Calculated properties

LaScGa6 (space group P4/mmm), In substituting for Ga (next to 8 Ga and 4 La), 1 in 24; PET-OMat-S (machine-learned potential); substitution energy E<sub>sub</sub>: 0.32 eV
Rh<sub>3</sub>Ir (space group I4/mmm, no. 139), Mn at the Rh position (Mn<sub>Rh</sub>) (site 1 of 2), 1 in 24; r2SCAN+rVV10 (remark: doubtful); substitution energy E<sub>sub</sub>: -0.91 eV
Pb2SnS3 (space group Immm), (100) surface, 4.1 Å film; LDA; surface energy per unit area: 0.40 J m⁻²
PtCaAs (space group P-6m2, no. 187), neutral Pt-on-As antisite (Pt<sub>As</sub>), 24-atom cell; LAK; density of states within about 0.4 eV of the Fermi energy: 0.460 states/eV per atom
Sn<sub>2</sub>InPd<sub>2</sub>RhY<sub>3</sub>(110) slab (space group Amm2, no. 38), 5.3 Å film; AM05 (remark: doubtful: it includes the strain energy of another functional's geometry); surface energy per unit area: 1.52 J m⁻²
AmSb (space group R-3m, no. 166), Pb at the Sb position (Pb<sub>Sb</sub>), 1 in 14; LDA; substitution energy E<sub>sub</sub>: 1.40 eV
BiSrSe<sub>2</sub>F (space group P4/nmm, no. 129); r2SCAN+D4; calculated bandgap: 0.85 eV
ZrY<sub>2</sub>O<sub>5</sub> (space group C2/c, no. 15), neutral Y-site vacancy (V<sub>Y</sub>), 32-atom cell; HSE; calculated widest DOS gap near the Fermi level E<sub>F</sub>: 3.097 eV; calculated energy separation between the highest filled and lowest empty states: 1.841 eV; total spin moment per cell: 3 Bohr magnetons; largest atomic spin magnetic moment: 0.843 Bohr magnetons